Compound & Space group & System & Theory & Density of states within about 0.4 eV of the Fermi level [states/eV per atom] \\
\hline
In1 Sn3 & I4/mmm & Ag substitutional on In, on 1 of 9 sublattice sites & DFT (LDA) & 0.482 \\
Ba3 O7 Ta2 & I4/mmm & - & optB86b-vdW & 0.244 \\
C1 Hf4 N4 Ti1 & I4/m & - & r2SCAN+SOC & 0.322 \\
B20 NiSi & - & Cd substitutional on Si, on 1 of 16 sublattice sites & DFT-PBEsol & 0.335 \\